| crystal | case | functional | remark | result |
|---|---|---|---|---|
| clean Ge-terminated Si(001)-(2×1) | reaction GeH4(g) → GeH3* + H* (dissociative adsorption) at the two atoms of one dimer (bare Ge and bare Ge), A = 2.36 nm² per surface cell | transition-state theory on HSE06-D3(BJ)//r2SCAN+rVV10 | r2SCAN+rVV10 missed its lab check on barriers | log₁₀ of the rate of crossing the barrier from the gas, per free site, in s⁻¹, at p = 1 Torr and T = 400 °C 1.2; log₁₀ of the rate of crossing the barrier from the gas, per free site, in s⁻¹, at p = 1 Torr and T = 600 °C 1.7; log₁₀ of the rate of crossing the barrier from the gas, per free site, in s⁻¹, at p = 1 Torr and T = 800 °C 2.0; log₁₀ of the rate of crossing the barrier from the gas, per free site, in s⁻¹, at p = 1 Torr and T = 1000 °C 2.3; log k (base 10, s⁻¹) referenced to the adsorbed state, T = 400 °C 7.2; log k (base 10, s⁻¹) referenced to the adsorbed state, T = 600 °C 8.3 |
| SiO2 (amorphous, free surface OH: 1.4 nm⁻²) | etch step (*O)3Si(OH) + HF(g) → (*O)2SiF(OH) + *OH (HF breaking the Si-O back bond, with a neighbouring group of the surface as the proton's relay), Si site with initial Si-O bond lengths of 1.62, 1.63, 1.65 and 1.66 Å, cleavage of the 1.63 Å bond, 1.45 nm² surface cell | transition-state theory on HSE06-D3(BJ)//r2SCAN+rVV10 | r2SCAN+rVV10 missed its lab check on barriers; one patch of a glass that a learned potential made; one site of one small amorphous model; other bonds change too; the surface is metastable, as it has a lower form | base-10 logarithm of the reaction rate in s⁻¹ per unoccupied site, starting from the gaseous reactant at 1 Torr and 25 °C -16.1; base-10 logarithm of the reaction rate in s⁻¹ per unoccupied site, starting from the gaseous reactant at 1 Torr and 250 °C -8.3; base-10 logarithm of the reaction rate in s⁻¹ per unoccupied site, starting from the gaseous reactant at 1 Torr and 600 °C -4.1; decadic logarithm of the barrier-crossing rate constant in s⁻¹ from the adsorbed state at 25 °C -11.5; decadic logarithm of the barrier-crossing rate constant in s⁻¹ from the adsorbed state at 250 °C -1.4; decadic logarithm of the barrier-crossing rate constant in s⁻¹ from the adsorbed state at 600 °C 3.8 |
| clean GaN(10-10) | reaction C3H8(g) → CH(CH3)2* + H* (dissociative adsorption; CH(CH3)2 goes to the Ga atom and H to the N atom) at two bonded surface atoms (bare Ga and bare N), 1.32 nm² cell | transition-state theory on r2SCAN+rVV10 | this method missed its lab check on barriers | log₁₀ of the rate of crossing the barrier from the gas, per free site, in s⁻¹, at p = 1 Torr and T = 700 °C -1.2; log₁₀ of the rate of crossing the barrier from the gas, per free site, in s⁻¹, at p = 1 Torr and T = 900 °C -0.6; log₁₀ of the rate of crossing the barrier from the gas, per free site, in s⁻¹, at p = 1 Torr and T = 1100 °C -0.1; log k (base 10, s⁻¹) referenced to the adsorbed state, T = 700 °C 7.2; log k (base 10, s⁻¹) referenced to the adsorbed state, T = 900 °C 8.2; log k (base 10, s⁻¹) referenced to the adsorbed state, T = 1100 °C 8.9 |
| 4H-SiC(0001) that is otherwise covered with H | reaction C2H2(g) → C2H2* (addition to dangling bonds; one C atom bonds to the bare site) at a bare Si atom, H on an adjacent Si, 0.98 nm² surface cell | transition-state theory on HSE06-D3(BJ)//r2SCAN+rVV10 | r2SCAN+rVV10 missed its lab check on barriers | log₁₀ of the rate of crossing the barrier from the gas, per free site, in s⁻¹, at p = 1 Torr and T = 1100 °C 4.5; log₁₀ of the rate of crossing the barrier from the gas, per free site, in s⁻¹, at p = 1 Torr and T = 1350 °C 4.6; log₁₀ of the rate of crossing the barrier from the gas, per free site, in s⁻¹, at p = 1 Torr and T = 1600 °C 4.6 |
| clean Si(001)-2×1 with rebonded SB steps | reaction AsH3(g) → AsH2* + H* (dissociative adsorption) at two neighbouring rebonded atoms at a step's foot (bare Si and bare Si), 4.73 nm² cell | transition-state theory on rev-vdW-DF2//r2SCAN+rVV10 | r2SCAN+rVV10 missed its lab check on barriers; the steps were kept buckled, though a level form with spins is lower in some methods | log₁₀ of the rate of crossing the barrier from the gas, per free site, in s⁻¹, at p = 1 Torr and T = 400 °C 4.6; log₁₀ of the rate of crossing the barrier from the gas, per free site, in s⁻¹, at p = 1 Torr and T = 600 °C 4.1; log₁₀ of the rate of crossing the barrier from the gas, per free site, in s⁻¹, at p = 1 Torr and T = 800 °C 3.9; log₁₀ of the rate of crossing the barrier from the gas, per free site, in s⁻¹, at p = 1 Torr and T = 1000 °C 3.8; log k (base 10, s⁻¹) referenced to the adsorbed state, T = 400 °C 11.4; log k (base 10, s⁻¹) referenced to the adsorbed state, T = 600 °C 11.6 |
| (0001) surface of β-Si3N4 terminated by NH2 (6.0 nm⁻²) and NH (6.0 nm⁻²) | etch step (*N)2(*NH)SiH + HF(g) → (*N)2(*NH)SiF + H2(g) (HF replacing H), simulation cell of 1.50 nm² | transition-state theory on HSE06-D3(BJ)//r2SCAN+rVV10 with a CCSD(T) cluster correction | r2SCAN+rVV10 missed its lab check on barriers | base-10 logarithm of the reaction rate in s⁻¹ per unoccupied site, starting from the gaseous reactant at 1 Torr and 25 °C -19.3; base-10 logarithm of the reaction rate in s⁻¹ per unoccupied site, starting from the gaseous reactant at 1 Torr and 250 °C -9.8; base-10 logarithm of the reaction rate in s⁻¹ per unoccupied site, starting from the gaseous reactant at 1 Torr and 600 °C -4.6; decadic logarithm of the barrier-crossing rate constant in s⁻¹ from the adsorbed state at 25 °C -16.1; decadic logarithm of the barrier-crossing rate constant in s⁻¹ from the adsorbed state at 250 °C -3.7; decadic logarithm of the barrier-crossing rate constant in s⁻¹ from the adsorbed state at 600 °C 3.0 |
| clean silicon (001) 2×1 surface with one phosphorus atom in the nearest like top-layer site not bonded to the site | reaction PH3(g) → PH2* + H* (dissociative adsorption) at the two atoms of one dimer (bare Si and bare Si), A = 2.36 nm² per surface cell | transition-state theory on rev-vdW-DF2//r2SCAN+rVV10 | r2SCAN+rVV10 missed its lab check on barriers | log₁₀ of the rate of crossing the barrier from the gas, per free site, in s⁻¹, at p = 1 Torr and T = 600 °C 4.5; log₁₀ of the rate of crossing the barrier from the gas, per free site, in s⁻¹, at p = 1 Torr and T = 800 °C 4.2; log₁₀ of the rate of crossing the barrier from the gas, per free site, in s⁻¹, at p = 1 Torr and T = 1000 °C 4.0 |
| otherwise Cl-covered Ge(001) with a (2×1) reconstruction | reaction SiH2Cl2(g) → SiH2Cl* + Cl* (dissociative adsorption) at the two atoms of one dimer (bare Ge and bare Ge), A = 2.56 nm² per surface cell | transition-state theory on HSE06-D3(BJ)//r2SCAN+rVV10 | r2SCAN+rVV10 missed its lab check on barriers | log₁₀ of the rate of crossing the barrier from the gas, per free site, in s⁻¹, at p = 1 Torr and T = 300 °C 2.1; log₁₀ of the rate of crossing the barrier from the gas, per free site, in s⁻¹, at p = 1 Torr and T = 400 °C 1.9; log₁₀ of the rate of crossing the barrier from the gas, per free site, in s⁻¹, at p = 1 Torr and T = 500 °C 1.8; log k (base 10, s⁻¹) referenced to the adsorbed state, T = 300 °C 6.5; log k (base 10, s⁻¹) referenced to the adsorbed state, T = 400 °C 7.4; log k (base 10, s⁻¹) referenced to the adsorbed state, T = 500 °C 8.0 |
| HfF4(100) with one added HfF4 unit | ligand transfer F* + AlCl(CH3)2 → CH3* + AlFCl(CH3), which hands CH3 to the added Hf atom (originally bonded to 6 F), 1.52 nm² cell | transition-state theory on rev-vdW-DF2//r2SCAN+rVV10 | r2SCAN+rVV10 missed its lab check on barriers; a higher saddle may lie on the way; the barrier may be largely the molecule's release from another site; the products lie above the transition state | log10 of the rate per vacant site in s⁻¹ for barrier crossing from the gas phase, 1 Torr and 250 °C 2.2; log10 of the rate per vacant site in s⁻¹ for barrier crossing from the gas phase, 1 Torr and 350 °C 1.6; common logarithm of the elementary-step rate constant in s⁻¹ at 150 °C, referenced to the adsorbed state 0.1; common logarithm of the elementary-step rate constant in s⁻¹ at 250 °C, referenced to the adsorbed state 2.3; common logarithm of the elementary-step rate constant in s⁻¹ at 350 °C, referenced to the adsorbed state 3.8 |
| pristine (101) facet of anatase TiO2 | etch step CCl4(g) → CCl3 (near the surface, with no covalent bond to it) + Cl (on 1 Ti), where the CCl3 is held as a cation (CCl4 breaking its C-Cl bond), surface area of 1.16 nm² per cell | transition-state theory on HSE06-D3(BJ)//r2SCAN+rVV10 | not checked against measurements; the saddle may be that of another motion | log10 of the rate per vacant site in s⁻¹ for barrier crossing from the gas phase, 1 Torr and 25 °C -11.7; log10 of the rate per vacant site in s⁻¹ for barrier crossing from the gas phase, 1 Torr and 250 °C -5.7; log10 of the rate per vacant site in s⁻¹ for barrier crossing from the gas phase, 1 Torr and 600 °C -2.3; common logarithm of the elementary-step rate constant in s⁻¹ at 25 °C, referenced to the adsorbed state -11.2; common logarithm of the elementary-step rate constant in s⁻¹ at 250 °C, referenced to the adsorbed state -0.7; common logarithm of the elementary-step rate constant in s⁻¹ at 600 °C, referenced to the adsorbed state 4.8 |
| clean Cu(100) slab | etch step SF6(g) → 2 F (each on 2 Cu) + SF4 (on 1 Cu), where the SF4 is held only through its F, with no bond from its S to the surface (SF6 breaking its S-F bond), surface area of 1.01 nm² per cell | transition-state theory on RPBE//r2SCAN+rVV10 | not checked against measurements; a structure isn't fully relaxed | log10 of the rate per vacant site in s⁻¹ for barrier crossing from the gas phase, 1 Torr and 25 °C -5.0; log10 of the rate per vacant site in s⁻¹ for barrier crossing from the gas phase, 1 Torr and 250 °C -1.0; log10 of the rate per vacant site in s⁻¹ for barrier crossing from the gas phase, 1 Torr and 600 °C 1.5 |
| Cl-covered Ge(001)-2×1 | reaction SiH4(g) + Cl* → H* + SiH3Cl(g) (exchange with a surface group; the two bonds swap partners) at a surface Sn atom next to Ge, 2.56 nm² cell | transition-state theory on HSE06-D3(BJ)//r2SCAN+rVV10 | not checked against measurements | log₁₀ of the rate of crossing the barrier from the gas, per free site, in s⁻¹, at p = 1 Torr and T = 300 °C -6.8; log₁₀ of the rate of crossing the barrier from the gas, per free site, in s⁻¹, at p = 1 Torr and T = 400 °C -5.4; log₁₀ of the rate of crossing the barrier from the gas, per free site, in s⁻¹, at p = 1 Torr and T = 500 °C -4.3; log k (base 10, s⁻¹) referenced to the adsorbed state, T = 300 °C 1.1; log k (base 10, s⁻¹) referenced to the adsorbed state, T = 400 °C 2.7 |
| AlN(0001):H | reaction CH3(g) + H* → CH4(g) (abstraction by a radical) at a surface Al atom, 0.75 ML H coverage, 1.00 nm² surface cell | transition-state theory on HSE06-D3(BJ)//r2SCAN+rVV10 | r2SCAN+rVV10 missed its lab check on barriers | log₁₀ of the rate of crossing the barrier from the gas, per free site, in s⁻¹, at p = 1 Torr and T = 1600 °C 4.7; log k (base 10, s⁻¹) referenced to the adsorbed state, T = 1100 °C 11.0; log k (base 10, s⁻¹) referenced to the adsorbed state, T = 1350 °C 11.2; log k (base 10, s⁻¹) referenced to the adsorbed state, T = 1600 °C 11.4 |